Simulation summary

Task: estimate the rev-vdW-DF2 result for the reaction C2H5* → CH3CH* + H* on Si/Ti-terminated Ti5Si3(0001) (remark: this method missed its lab check; the program warned about an electronic state; the barrier may be too low, as DFT didn't follow the whole path).
Answer: activation barrier from the adsorbed reactant 0.97 eV

Q: What does RPBE//rev-vdW-DF2 give for the elementary step SiHCH3* + * → CH3* + SiH* on Si-terminated TaSi2(10-12) (remark: not checked against measurements; the surface itself rearranges)?
A: The reaction energy (each species adsorbed separately) is 0.17 eV.

Q: What does optB88-vdW//rev-vdW-DF2 give for the reaction CH2CCH2* → CH2CCH* + H* on Al-terminated θ-CuAl2(001) (remark: not checked against measurements)?
A: The reaction energy (each species adsorbed separately) is 0.18 eV.

Q: What does GGA-PBEsol give for ruthenium interstitial migration in c-BN (path: the lowest for long-range travel, charge +1) (remark: a rival form or path lies close; not checked against measurements)?
A: The lowest principal value of the saddle's elastic dipole less the ground state's orientation average (positive if it expands the crystal) is -24.5 eV, the middle principal value of the saddle's elastic dipole less the ground state's orientation average (positive if it expands the crystal) is 1.2 eV and the highest principal value of the saddle's elastic dipole less the ground state's orientation average (positive if it expands the crystal) is 13.1 eV.

Task: estimate the HSE06 result for V_O filled by one H in low-density amorphous InGaZnO4 (mass density 5.53 g/cm³) (averaged over 3 sites with In3Ga1 surroundings) (remark: a learned potential made the glass; not checked against measurements).
Answer: reaction energy per H of filling the vacancy from H2 gas (negative if favourable) (charge 0 when empty and +1 when filled, Fermi level at the conduction band minimum) 0.17 eV and reaction energy per H of filling the vacancy from H2 gas (negative if favourable) (charge +2 when empty and +1 when filled, Fermi level at the conduction band minimum) -0.43 eV

Task: estimate the LAK on r²SCAN geometries result for an O atom (of a hydroxyl; neighbours Ga at 1.90 Å (which has 4 O), In at 2.61 Å (6 O); H at 0.984 Å; 0.98 Å from the defect) at interstitial H (charge +1; as a hydroxyl; nearest metals Ga at 2.4 Å, In at 2.6 Å, In at 2.7 Å, In at 2.8 Å and In at 3.1 Å) in amorphous In-Ga-Zn oxide (In:Ga:Zn = 2:1:3) (remark: such values missed their lab check; a learned potential made the glass; the sign means little, as η is near 1).
Answer: quadrupole coupling C_Q of ¹⁷O -5.77 MHz and field-gradient asymmetry η 0.96

Q: What does ωB97M-V//ωB97X-D3(BJ) give for gaseous BCl2(OH2) (name: aquadichloroboron)?
A: The B 2s share of the extra electron's orbital in the fragmented anion is 38 %, the B 2p share of the extra electron's orbital in the fragmented anion is 25 %, the Cl 3p share of the extra electron's orbital in the fragmented anion is 20 %, the O 2p share of the extra electron's orbital in the fragmented anion is 5 %, the share of the extra electron's orbital in the fragmented anion that lies outside the free atoms' occupied shells is 8 % and the root-mean-square radius of the extra electron's orbital in the fragmented anion is 1.8 Å.

Q: What does LAK on r²SCAN geometries give for an H atom (of a hydroxyl; nearest O at 0.991 and 1.64 Å; its O has Zn at 1.92 Å (which has 4 O), In at 2.06 Å (5 O)) at interstitial H (charge -1; as a hydroxyl; nearest metals Zn at 2.4 Å, Ga at 2.5 Å, In at 2.5 Å, In at 3.0 Å and Ga at 3.2 Å) in amorphous indium gallium zinc oxide with an atomic ratio of In:Ga:Zn = 2:2:1 (remark: such values missed their lab check, which had only other elements; a learned potential made the glass; it may ionize in a larger cell; metals trap two of the electrons, and in HSE06 such forms are almost never as stable as charge +1)?
A: The quadrupole coupling C_Q of ²H is 0.207 MHz and the field-gradient asymmetry η is 0.09.

Task: estimate the PBEsol ΔSCF on r²SCAN+rVV10 geometries result for a Cl atom (bonded to 3 Rh of the surface) of the adsorbed product of the step MoCl5 → MoCl4* + Cl* on pristine rhodium (111) substrate (surface coverage 1.01 nm⁻²) (remark: not checked against measurements; the product may have lower forms).
Answer: core-level Cl 2p3/2 binding-energy shift (relative to Cl bonded to H in gaseous HCl, after adding the adsorbate-free surface's work function) -3.45 eV

Q: What does rev-vdW-DF2//r²SCAN+rVV10 give for Ge(111) with top-site H termination (one H per top Ge atom) and 4.8 I per nm² substituted for H (surface unit cell of 1.25 nm²) (remark: r2SCAN+rVV10 missed its lab check on level shifts)?
A: The shift of the vacuum level from the unmodified surface (against the potential deep in the slab) is 0.67 eV.

Q: What does PBE0-D3(BJ)//ωB97X-D3(BJ) give for the gas-phase dissociative electron attachment e⁻ + SnCp → Sn⁻ + Cp (remark: not checked against measurements)?
A: The thermochemical threshold energy at 0 K is 1.15 eV.

Q: What does r²SCAN+rVV10 give for a surface Ir atom (bonded to 9 Ir, and to Si of the adsorbate; 1.2 Å below the adsorbate-free surface's top heavy atom) beside intact adsorbed SiH2 on Ir(111) slab with a p(2×2) array of O adatoms in threefold fcc positions (¼ monolayer) (surface coverage 0.98 nm⁻²) (remark: at best metastable, as a reacted form is lower; a bond of the surface opens)?
A: The shortest bond length Ir-Ir is 2.70 Å, the longest bond length Ir-Ir is 2.74 Å and the bond length Ir-Si (to the adsorbate) is 2.35 Å.

Task: estimate the PBEsol ΔSCF on r²SCAN+rVV10 geometries result for a C atom (in C4H10Ga; bonded to 2 H, C and Ga; one of 2 alike) of reacted GaEt3 (split into C4H10Ga (on Si) and C2H5 (on Si)) on clean Si(100)-p(2×2) surface with asymmetric dimers (surface coverage 0.85 nm⁻²) (remark: not checked against measurements; other products may be lower).
Answer: core-level C 1s binding-energy shift (relative to C bonded to 2 H, C and Ga in gaseous GaEt3) -0.80 eV

Task: estimate the HSE06 result for a single oxygen vacancy near the interface between (100)-oriented orthorhombic Hf0.5Zr0.5O2 and the amorphous SiO2 beneath it (a-SiO2 side, 2.1 Å from interface 2, site with 2 Si nearest neighbors) (remark: one site in one model; not converged with the cell's size; this method missed its lab check).
Answer: effective correlation energy U (charge +1) -1.80 eV

Q: What does HSE06 (relaxed in HSE06) give for self-localized holes in the peroxide configuration (q = +2) in an amorphous Ga-Zn-O network with 1 Ga to every 2 Zn (on atoms within a few angstroms of one oxygen site at the valence band top, originally bonded to gallium at 1.82 Å and zinc at 1.90 and 1.92 Å) (remark: a learned potential made the glass; not checked against measurements, and a related check on crystals missed; one site in one model)?
A: The effective correlation energy U is -0.85 eV.

Task: estimate the r²SCAN result for the Σ5 (210)[001] symmetric tilt grain boundary in bcc W (remark: not checked against measurements).
Answer: work of separation 5.21 J/m²

Task: estimate the binary-encounter-Bethe (BEB) theory on Hartree-Fock orbitals with an ωB97M-V threshold result for gaseous Ir(allyl)2 (name: bis(allyl)iridium) (remark: not checked against measurements; its ionization threshold is unsure; Hartree-Fock's electronic state may differ from DFT's).
Answer: total electron-impact ionization cross section at 50 eV 19.9 Å², total electron-impact ionization cross section at 70 eV 21.0 Å², total electron-impact ionization cross section at 100 eV 20.4 Å², total electron-impact ionization cross section at 200 eV 16.1 Å², total electron-impact ionization cross section at 500 eV 9.48 Å² and total electron-impact ionization cross section at 1000 eV 5.75 Å²

Q: What does ωB97M-V without VV10//ωB97X-D3(BJ) give for gaseous Ge(NMe2) (name: (dimethylamido)germanium)?
A: The dipole moment is 1.52 D.

Q: What does CCSD(T)//PBE0-D3(BJ) give for the gas-phase reaction CF3CHCHC(CF3)O → CF2CCHC(CF3)O + HF (remark: not checked against measurements)?
A: The reaction enthalpy at 298 K is 188.8 kJ/mol.

Q: What does optB88-vdW//rev-vdW-DF2 give for CH2CCH2* → CH2CCH* + H* on Ru(0001) (remark: not checked against measurements)?
A: The reaction energy (each species adsorbed separately) is -0.38 eV.

Task: estimate the PBEsol ΔSCF on r²SCAN+rVV10 geometries result for a surface Ti atom (bonded to 5 N, and to N of the adsorbate; 0.1 Å below the adsorbate-free surface's top heavy atom; one of 2 alike) beside intact adsorbed SiH(NMe2)3 on bare, unpassivated (100) TiN (surface coverage 0.86 nm⁻²) (remark: its lab check passed, but had no case like this; its calibration, in a metal, may not carry over).
Answer: core-level Ti 2p3/2 binding energy (from the Fermi level, calibrated to one measured line) 454.74 eV

Q: What does transition-state theory on optB88-vdW//r²SCAN+rVV10 give for the reaction [C2H5O]* + Hf(NMe2)4 → NMe2* + [C2H5O]Hf(NMe2)3 (Hf(NMe2)4 = tetrakis(dimethylamido)hafnium) at a full inhibitor layer of ethanol (bound by EtOH + OH* → C2H5O* + H2O; 5.4 per nm²) on a-Al2O3 with a surface OH coverage of 7.2 per nm² (1.11 nm² slab cell, gas phase at 10 Pa) (remark: not checked against measurements; in the adsorbed product the ligand only bridges to the surface; one patch of a glass that a learned potential made; the separated products may be too high; the slab has a lower form; with estimated vibrations)?
A: The Arrhenius activation energy of desorption of the gaseous product (250 °C) is 1.03 eV and the log10 of the rate constant of desorption of the gaseous product in s⁻¹ (250 °C) is 11.5.

Task: estimate the r²SCAN result for an In atom (bonded to 5 O; 3.49 Å from the defect) at an O vacancy (charge 0; the missing O was bonded to 1 In and 2 Ga; nearest metals Ga at 1.5 Å, Ga at 1.6 Å, In at 2.3 Å, In at 3.5 Å and Ga at 3.6 Å) in amorphous In-Ga oxide (In:Ga = 1:1) (remark: not checked against measurements; a learned potential made the glass; includes a lasting rearrangement of the glass; with the core hole its sign may differ).
Answer: initial-state In 1s binding-energy shift (relative to its element's mean in the defect-free film) 0.35 eV and initial-state In 1s binding-energy shift (relative to the same atom without the defect) -0.08 eV

Q: What does r²SCAN+rVV10 give for one Zr adatom on freestanding monolayer h-BN with a ring vacancy of six atoms whose 6 edge atoms each bear one H (remark: not checked against measurements)?
A: The barrier to pass through the sheet from where it lands is 0.27 eV.